DFT results

| crystal | symmetry | theory | result |
|---|---|---|---|
| hexagonal Ti4SbN2S | No. 187 | r²SCAN+D3(BJ) | V/N 13.1 Å³/atom |
| Ru4Co7Ni | P3m1 | DFT (PBEsol) | unit-cell edge length a 2.578 Å; unit-cell parameter c 23.97 Å |